| crystal | case | method | remark | result |
|---|---|---|---|---|
| O(2×2)/Ru(0001) surface with hcp-site O at 1/4 ML coverage | C atom (in C8H13Pt; bonded to 3 H and Pt; one of 2 alike) of the adsorbed product of the step Pt(MeCp)Me3 → Pt(MeCp)Me2* + Me*, adsorbed at a surface density of 0.99 × 10¹⁴ per cm² | PBEsol ΔSCF on r²SCAN+rVV10 geometries | its lab check passed, but had no case like this; the product may have lower forms | C 1s binding energy (referenced to the Fermi level, calibrated to one measured line) 283.69 eV |
| bare NiSi(010), in the setting Pnma, whose b is the shortest axis | C atom (bonded to O, and to Ni of the surface) of intact adsorbed CO, coverage 0.89 per nm² | PBEsol ΔSCF on r²SCAN+rVV10 geometries | its lab check passed, but had no case like this; the thin slab distorts; the surface is metastable, as it has a lower form | C 1s binding energy (referenced to the Fermi level, calibrated to one measured line) 286.24 eV |
| amorphous HfO2 with 6.7 OH per nm² | C atom (bonded to H and 2 C; one of 5 alike) of intact adsorbed benzaldehyde, coverage 0.84 per nm² | PBEsol ΔSCF on r²SCAN+rVV10 geometries | its lab check passed, but had no case like this; one small patch, and a learned potential made the glass; less sure, as electrons probably drifted into a level that the hole pulls down | binding energy E_b of the carbon 1s level with respect to the vacuum level of the surface without adsorbates (calibrated to one measured line) 289.98 eV |
| InGaZnO4 (amorphous, bare surface) | C atom (bonded to 3 C and Pt) of intact adsorbed Pt(MeCp)Me3, adsorbed at a surface density of 0.86 × 10¹⁴ per cm² | PBEsol ΔSCF on r²SCAN+rVV10 geometries | its lab check passed, but had no case like this; one small patch, and a learned potential made the glass | binding energy E_b of the carbon 1s level with respect to the vacuum level of the surface without adsorbates (calibrated to one measured line) 291.07 eV |